DFT results

MgAu6Ga [P4/mmm] was studied in r2SCAN meta-GGA, where its ⟨ε2^inter⟩ (800–2500 nm) equals 28.

La2Ni9Al16 [Immm] was studied in r2SCAN meta-GGA, where its ⟨ε2^inter⟩ (800–2500 nm) equals 36.

Zr8ON2 [C2/m] was studied in r2SCAN meta-GGA, where its ⟨ε2^inter⟩ (800–2500 nm) equals 34.

Ni5Ru [Cmmm] was studied in r2SCAN meta-GGA, where its ⟨ε2^inter⟩ (800–2500 nm) equals 59.

Sr3Cu2P4 [C2/m] was studied in r2SCAN meta-GGA, where its ⟨ε2^inter⟩ (800–2500 nm) equals 17.

VMnGa2 [P4/mmm] was studied in r2SCAN meta-GGA, where its ⟨ε2^inter⟩ (800–2500 nm) equals 40.

Within r2SCAN meta-GGA, GdScGe [I4/mmm] is found to have a ⟨ε2^inter⟩ (800–2500 nm) of 15.

Within r2SCAN meta-GGA, Zr2Al3 [P4/m] is found to have a ⟨ε2^inter⟩ (800–2500 nm) of 37.

Pd8ZnIn2 [C2/m] was studied in r2SCAN meta-GGA, where its ⟨ε2^inter⟩ (800–2500 nm) equals 35.

Within r2SCAN meta-GGA, Pd9In2Sn [P4/mmm] is found to have a ⟨ε2^inter⟩ (800–2500 nm) of 30.

Ti3Co2In [P4/mmm] was studied in r2SCAN meta-GGA, where its ⟨ε2^inter⟩ (800–2500 nm) equals 42.

Within r2SCAN meta-GGA, ScCuGe [P63mc] is found to have a ⟨ε2^inter⟩ (800–2500 nm) of 12.

HfSbTe [Immm] was studied in r2SCAN+rVV10, where its ⟨ε2^inter⟩ (800–2500 nm) equals 21.

Sb3Te2S8 [C2/m] was studied in r2SCAN+rVV10, where its ⟨ε2^inter⟩ (800–2500 nm) equals 7.1.

Within r2SCAN meta-GGA, BaRhCu [P-6m2] is found to have a ⟨ε2^inter⟩ (800–2500 nm) of 22.

Within r2SCAN meta-GGA, Y2Ni3Ge2 [C2/m] is found to have a ⟨ε2^inter⟩ (800–2500 nm) of 32.

Within r2SCAN meta-GGA, LaZn3Ge [Cmcm] is found to have a ⟨ε2^inter⟩ (800–2500 nm) of 28.

Within r2SCAN meta-GGA, TaW2Mo5 [I4/mmm] is found to have a ⟨ε2^inter⟩ (800–2500 nm) of 27.

Within r2SCAN meta-GGA, Zr2CuSi2 [C2/m] is found to have a ⟨ε2^inter⟩ (800–2500 nm) of 27.

Within r2SCAN meta-GGA, Sc6MnSb2 [P-62m] is found to have a ⟨ε2^inter⟩ (800–2500 nm) of 28.

Within r2SCAN meta-GGA, ScTiBe2Si2 [P-3m1] is found to have a ⟨ε2^inter⟩ (800–2500 nm) of 24.

SrZn2Ge2 [I4/mmm] was studied in r2SCAN meta-GGA, where its ⟨ε2^inter⟩ (800–2500 nm) equals 12.

Hf2Pd3Cu3 [R32] was studied in r2SCAN meta-GGA, where its ⟨ε2^inter⟩ (800–2500 nm) equals 9.8.

Within r2SCAN meta-GGA, Zr6RuSb2 [P-62m] is found to have a ⟨ε2^inter⟩ (800–2500 nm) of 37.

ErNiSn [Pnma] was studied in r2SCAN meta-GGA, where its ⟨ε2^inter⟩ (800–2500 nm) equals 20.

LaPdP [P63/mmc] was studied in r2SCAN meta-GGA, where its ⟨ε2^inter⟩ (800–2500 nm) equals 4.9.

Within r2SCAN meta-GGA, Zr6NiPb2 [P-62m] is found to have a ⟨ε2^inter⟩ (800–2500 nm) of 30.

Zr5Fe4Ag [P4/mmm] was studied in r2SCAN meta-GGA, where its ⟨ε2^inter⟩ (800–2500 nm) equals 44.

Ti3GaB4 [Pmmm] was studied in r2SCAN meta-GGA, where its ⟨ε2^inter⟩ (800–2500 nm) equals 35.

Within r2SCAN+rVV10, Ba2Sc2Bi2S [I4/mmm] is found to have a ⟨ε2^inter⟩ (800–2500 nm) of 9.9.

La2RhGe [Amm2] was studied in r2SCAN meta-GGA, where its ⟨ε2^inter⟩ (800–2500 nm) equals 34.

MgAg8Au2 [C2/m] was studied in r2SCAN meta-GGA, where its ⟨ε2^inter⟩ (800–2500 nm) equals 27.